hexagonal close-packed Ti, H interstitial, in the energetically most favorable arrangement on its migration route; RPBE (remark: a rival form or path lies close; the same calculation in PBEsol missed its lab check); relaxation volume ΔV$_{rel}$: 1.7 Å3
InGaZnO$_4$ (space group P2/m, #10), Zn–Mg defect pair (Zn$_{Ga}$–Mg$_{Zn}$), Ga and Zn ordered in rows, charge 0, spin 1/2, about C1 symmetry, nucleus: Mg with 5 O at 1.96 to 2.10 Å, part of the defect, 2.04 Å from the atom with the most spin; PBEsol on HSE06 geometries; e²qQ/h for ²⁵Mg: 6.48 MHz; Voronoi spin population of the atom: -0.003 electrons